Calculated properties

PBE gives a (111) slab of Fe1 Ni3 (approx. thickness 10 Å, Pd instead of the outermost Ni) a net spin moment of 1.11 μB per atom. r2SCAN predicts that the (0001) facet of Co1 Ni2 (P-3m1, trigonal) (18.0 Å thick film) has a net spin moment of 1.08 μB per atom. LDA gives rutile VO2 (P42/mnm, tetragonal) a net spin moment of 0.33 μB per atom. r²SCAN+rVV10 predicts that Ni has a net spin moment of 0.74 μB per atom. Measurements on it find a saturation moment per atom of 0.61 μB (fcc, 0 K).